DFT results

At the r2SCAN meta-GGA level, decohesion at a (10-10) layer of scandium atoms substituting for gallium in GaN [P63mc] (hexagonal wurtzite, scandium at 1.51 atoms per nm² or 1 per 4 primitive cells in the plane, uncharged cell, to be split between atomic planes 1.84 Å apart exposing Ga and N on both surfaces, Sc embedded in the host before separation) shows a Bader charge on Sc of 1.89 e, a nearest Sc–N separation of 2.057 Å and an expansion perpendicular to the sheet of 0.06 Å. According to r2SCAN+rVV10, one scandium atom on an unsupported, defect-free monolayer of 1T-HfS2 (at its landing site) has a Bader charge on the Sc atom of 1.61 e, a minimum Sc–S separation of 2.39 Å and a minimum Sc–Hf separation of 3.38 Å.